Simulation summary

According to transition-state theory on HSE06-D3(BJ)//r2SCAN+rVV10, the reaction SiH2Cl2(g) → SiH2Cl* + Cl* (dissociative adsorption; the two halves go to the two atoms of one dimer) at whichever two nearby dimer atoms give the lowest path (bare Si and bare Si) on clean Si(001)-(2×1) surface, ε_xx = ε_yy = −1.5% (2.29 nm² cell) (remark: r2SCAN+rVV10 missed its lab check on barriers) has a base-10 logarithm of the per-site rate (s⁻¹, per free site) of barrier crossing from the gas at 1 Torr and 400 °C of 4.3, a base-10 logarithm of the per-site rate (s⁻¹, per free site) of barrier crossing from the gas at 1 Torr and 600 °C of 3.6, a base-10 logarithm of the per-site rate (s⁻¹, per free site) of barrier crossing from the gas at 1 Torr and 800 °C of 3.2, a base-10 logarithm of the per-site rate (s⁻¹, per free site) of barrier crossing from the gas at 1 Torr and 1000 °C of 3.0, a log10 of the rate constant in s⁻¹ from the adsorbed state at 400 °C of 11.3 and a log10 of the rate constant in s⁻¹ from the adsorbed state at 600 °C of 11.4. At the transition-state theory on rev-vdW-DF2//r2SCAN+rVV10 level, the etch step (*O)3SiH + H2O(g) → (*O)3Si(OH) + H2(g) (H2O replacing H) on α-cristobalite SiO2(101) with 4.9 Si-H per nm² (1.63 nm² cell) (remark: r2SCAN+rVV10 missed its lab check on barriers) shows a log10 reaction rate (s⁻¹ per free site, from gas, 1 Torr, 25 °C) of -19.6, a log10 reaction rate (s⁻¹ per free site, from gas, 1 Torr, 250 °C) of -10.3, a log10 reaction rate (s⁻¹ per free site, from gas, 1 Torr, 600 °C) of -5.2, a log10 of the rate constant in s⁻¹ for reaction from the adsorbed state at 25 °C of -13.3 and a log10 of the rate constant in s⁻¹ for reaction from the adsorbed state at 250 °C of -2.9. According to transition-state theory on r2SCAN+rVV10, the reaction AsH3(g) + Cl* → AsH2* + HCl(g) (exchange with a surface group; the two bonds swap partners) at a surface Ge atom next to Si on chlorine-terminated Si(001)-2×1 surface (2.36 nm² cell) (remark: not checked against measurements) has a log10 reaction rate (s⁻¹ per free site, from the gas, 1 Torr, 400 °C) of -2.8, a log10 reaction rate (s⁻¹ per free site, from the gas, 1 Torr, 600 °C) of -1.5, a log10 reaction rate (s⁻¹ per free site, from the gas, 1 Torr, 800 °C) of -0.6 and a log10 reaction rate (s⁻¹ per free site, from the gas, 1 Torr, 1000 °C) of 0.0. At the transition-state theory on HSE06-D3(BJ)//r2SCAN+rVV10 level, the etch step (*N)2SiF2 + H2O(g) → (*N)SiF2(OH) + *NH (H2O breaking the Si-N back bond; once the site has reacted with 1 HF; the site also has a dative bond to *NH2) on β-Si3N4(0001) with 6.0 NH2 and 6.0 NH per nm² (1.50 nm² cell) (remark: r2SCAN+rVV10 missed its lab check on barriers; a higher saddle may lie on the way) shows a log10 of the rate per empty site in s⁻¹ for gas-phase reactant at 1 Torr crossing the barrier at 25 °C of -7.7, a log10 of the rate per empty site in s⁻¹ for gas-phase reactant at 1 Torr crossing the barrier at 250 °C of -3.8, a log10 of the rate per empty site in s⁻¹ for gas-phase reactant at 1 Torr crossing the barrier at 600 °C of -1.7, a log10 of the rate constant (s⁻¹) from the adsorbed state at 25 °C of -5.4, a log10 of the rate constant (s⁻¹) from the adsorbed state at 250 °C of 1.9 and a log10 of the rate constant (s⁻¹) from the adsorbed state at 600 °C of 5.8. According to transition-state theory on r2SCAN+rVV10, the reaction Si3H8(g) → SiH(SiH3)2* + H* (dissociative adsorption) at the two atoms of one dimer (bare Ge and bare Ge) on Ge(001)-(2×1):H surface, apart from the reacting sites (2.56 nm² cell) (remark: this method missed its lab check on barriers) has a base-10 logarithm of the per-site rate (s⁻¹, per free site) of barrier crossing from the gas at 1 Torr and 300 °C of 1.0, a base-10 logarithm of the per-site rate (s⁻¹, per free site) of barrier crossing from the gas at 1 Torr and 400 °C of 0.9, a base-10 logarithm of the per-site rate (s⁻¹, per free site) of barrier crossing from the gas at 1 Torr and 500 °C of 0.9, a log10 of the rate constant in s⁻¹ from the adsorbed state at 300 °C of 8.4, a log10 of the rate constant in s⁻¹ from the adsorbed state at 400 °C of 9.0 and a log10 of the rate constant in s⁻¹ from the adsorbed state at 500 °C of 9.5. According to transition-state theory on RPBE//r2SCAN+rVV10, the reaction GaCl3(g) → GaCl2* + Cl* (dissociative adsorption) at the two atoms of one dimer (bare As and bare As) on clean GaAs(001)-(2×4)β2 (the dimer is a top one, 2.55 nm² cell) (remark: r2SCAN+rVV10 missed its lab check on barriers) has a base-10 logarithm of the per-site rate (s⁻¹, per free site) of barrier crossing from the gas at 1 Torr and 400 °C of -8.6, a base-10 logarithm of the per-site rate (s⁻¹, per free site) of barrier crossing from the gas at 1 Torr and 550 °C of -6.5, a base-10 logarithm of the per-site rate (s⁻¹, per free site) of barrier crossing from the gas at 1 Torr and 700 °C of -5.1, a log10 of the rate constant in s⁻¹ from the adsorbed state at 400 °C of -1.4, a log10 of the rate constant in s⁻¹ from the adsorbed state at 550 °C of 1.3 and a log10 of the rate constant in s⁻¹ from the adsorbed state at 700 °C of 3.2.